Computed values

* bcc tin: r2SCAN meta-GGA electronic density of states near the Fermi level (within about 0.2 eV) 0.555 states/eV per atom, mean Fermi velocity ⟨vF⟩ 15.44 10⁵ m/s, energy relative to the diamond cubic phase 248.1 meV per atom
* cubic tantalum metal [#229]: DFT (PBEsol) electronic density of states near the Fermi level (within about 0.2 eV) 1.306 states/eV per atom, mean Fermi velocity ⟨vF⟩ 6.119 10⁵ m/s
* hexagonal CuIr3 [#187]: DFT (PBEsol) electronic density of states near the Fermi level (within about 0.2 eV) 1.086 states/eV per atom, mean Fermi velocity ⟨vF⟩ 4.014 10⁵ m/s, Hill shear modulus 136.2 GPa, VRH Young's modulus 357.1 GPa, single-crystal elastic constant C11 575.6 GPa, single-crystal elastic constant C12 210.6 GPa
* tetragonal CuRuTi2 [#123]: TPSS electronic density of states near the Fermi level (within about 0.2 eV) 0.953 states/eV per atom, mean Fermi velocity ⟨vF⟩ 2.685 10⁵ m/s
* cubic ZnCuP [#216]: DFT (PBEsol) electronic density of states near the Fermi level (within about 0.2 eV) 0.056 states/eV per atom, Hill shear modulus 36.66 GPa, VRH Young's modulus 99.04 GPa, single-crystal elastic constant C11 142.8 GPa, single-crystal elastic constant C12 94.39 GPa, single-crystal elastic constant C44 48.41 GPa
* trigonal TaWN2 [#156]: optB86b-vdW electronic density of states near the Fermi level (within about 0.2 eV) 0.765 states/eV per atom, mean Fermi velocity ⟨vF⟩ 2.561 10⁵ m/s
* B2 RuTi [#221]: PBE+rVV10L electronic density of states near the Fermi level (within about 0.2 eV) 0.271 states/eV per atom, mean Fermi velocity ⟨vF⟩ 6.419 10⁵ m/s, free-carrier plasma energy averaged over all directions 4.768 eV, ρ0λ averaged over transport directions 15.36 10⁻¹⁶ Ω m²
* AgHgS [Cmcm]: r2SCAN meta-GGA (remark: doubtful: it relaxed to a cell whose proportions differ from the given one's by over 8%) electronic density of states near the Fermi level (within about 0.2 eV) 0.329 states/eV per atom
* B2 CoAl [Pm-3m]: r2SCAN meta-GGA electronic density of states near the Fermi level (within about 0.2 eV) 0.358 states/eV per atom, mean Fermi velocity ⟨vF⟩ 3.263 10⁵ m/s, free-carrier plasma energy averaged over all directions 3.828 eV, ρ0λ averaged over transport directions 19.40 10⁻¹⁶ Ω m²
* hexagonal AuLuGe [#186], +1.5% (0001) biaxial strain: DFT (PBEsol) (remark: doubtful) electronic density of states near the Fermi level (within about 0.2 eV) 0.156 states/eV per atom
* tetragonal Ru2NbAl [#123]: DFT (PBEsol) electronic density of states near the Fermi level (within about 0.2 eV) 0.298 states/eV per atom, mean Fermi velocity ⟨vF⟩ 4.542 10⁵ m/s, Hill shear modulus 117.4 GPa, VRH Young's modulus 302.6 GPa, single-crystal elastic constant C11 391.0 GPa, single-crystal elastic constant C12 161.3 GPa
* Ti3CN [R3m]: DFT (PBEsol) electronic density of states near the Fermi level (within about 0.2 eV) 0.706 states/eV per atom, spin polarisation of the electronic states near the Fermi level -0.30 %, largest local spin magnetic moment μ_spin 0.057 μB, free-carrier plasma energy averaged over all directions 2.966 eV, ωp (basal plane) 3.077 eV, unscreened plasma frequency along c 2.732 eV
* tetragonal Al6WZr [#123]: PW91 electronic density of states near the Fermi level (within about 0.2 eV) 0.365 states/eV per atom
* RuO2 [P42/mnm], at 6 GPa: optB88-vdW electronic density of states near the Fermi level (within about 0.2 eV) 0.540 states/eV per atom
* AuCu3-type YIn3 [Pm-3m], at 4 GPa: PW91 electronic density of states near the Fermi level (within about 0.2 eV) 0.440 states/eV per atom
* tetragonal GaZr2 [#140]: DFT (PBE) electronic density of states near the Fermi level (within about 0.2 eV) 0.979 states/eV per atom